First-principles data

Within HSE06, Pb3 S1 Se1 Te1 (100) (space group C2/m) (slab thickness = 13.0 Å) is found to have a theoretical lowest direct band-gap energy E_dir of 1.248 eV. In1 Ru1 Sc1 (space group I4mm) was studied in r²SCAN+D3(BJ) (remark: doubtful: the gap is so narrow that the bands may be inverted), where its orientationally averaged effective hole mass (harmonic average) equals 0.378 m₀. Within r²SCAN+rVV10, Ag2 Cl6 Mn1 Pb1 (space group R-3) is found to have a volume per atom of 25.3 Å³/atom. Within PBEsol, Rb1 Sb1 (space group P212121) is found to have a theoretical largest gap near EF of 0.574 eV and a theoretical highest occupied to lowest unoccupied eigenvalue gap of 0.574 eV. Experimentally, it has a band gap of 0.88 eV. Within PBEsol0, Na7PbLi8S8 (space group Cm) (middle pair) (remark: doubtful) is found to have a theoretical largest gap near EF of 2.228 eV. Within r²SCAN, the (11-20) surface of InSnBr3 (space group R3c) (8.0 Å film) is found to have a VBM depth below vacuum of 5.88 eV. Within PBEsol, a (11-20)-oriented film of Gd2O3 (gadolinia) (around 7 angstroms thick, outermost gadolinium swapped out for gallium) is found to have a max. atomic spin moment ms of 6.771 μB. Within HSE06, Ag1 Pd1 Sc2 (110) (space group P4/mmm) (slab thickness = 11.7 Å) is found to have a theoretical energy gap of 0.00 eV.